Simulation summary

The reaction C4H9S* → C4H8 + S* + H* at a full inhibitor layer of butanethiol (bound by BuSH + F* → C4H9S* + HF; 4.2 per nm²) on a-HfO₂ (F coverage: 6.7 nm⁻²) (1.19 nm² cell) was studied in r2SCAN+rVV10 (remark: one patch of a glass that a learned potential made; the slab has a lower form), where its H–O separation at the saddle point for the bond that forms equals 1.19 angstrom, its d_TS(S–C) of the bond cleaved in the reaction equals 2.44 angstrom, its d_TS(C–H) of the bond cleaved in the reaction equals 1.46 angstrom, its lower bound on the saddle-point imaginary frequency equals 1167 cm^-1 and its ZPE correction to E_a equals -0.19 eV.